First-principles data

| compound | method | remark | length of the longest Mo-N bond within the adsorbed species [Å] | C-N bond length of the adsorbed species [Å] |
|---|---|---|---|---|
| Mo(N(CH3)2)4 adsorbed on Si-terminated Mo3Si(110) | rev-vdW-DF2 | an adsorbed state has a lower form, perhaps behind a barrier | 1.94 | 1.46 |